| formula | symmetry | case | theory | remark | magnetic moment [μB per atom] |
|---|---|---|---|---|---|
| MnTi<sub>2</sub>Se<sub>4</sub> | C2/m | up-up-down spin configuration | LDA (VWN) | - | 0.17 |
| Ni2CoGaO6 | R3 | +3% biaxial strain in the (0001) plane | r2SCAN | - | 0.20 |
| potassium pentafluoromanganate(III) | P4/mmm | - | PBEsol+SOC | not the ground state | 0.50 |
| Ta<sub>3</sub>FePt | Cmme | with the lattice vectors of Ta<sub>3</sub>FeNi | HSE06 | - | 0.42 |